Calculated properties

| Crystal | Symmetry | System | Functional | Superconducting transition temperature from isotropic Eliashberg theory [K] | r2SCAN superconducting critical temperature from the anisotropic Eliashberg equations with any spin–orbit coupling (SOC) correction applied [K] | EPC constant λ | ω_log (r2SCAN, with any SOC correction) [meV] | r2SCAN electronic specific heat coefficient γ, including any spin-orbit correction [mJ/(mol K²)] | Intrinsic London penetration depth from r²SCAN, with any correction for spin-orbit coupling [nm] |
|---|---|---|---|---|---|---|---|---|---|
| HfTi4N5 | I4/mmm, tetragonal | spin-orbit: if heavy | Eliashberg theory (on r2SCAN's linear response, with PBEsol's spin-orbit correction) | 14.3 | 14.8 | 0.87 | 28.9 | 18.57 | 38 |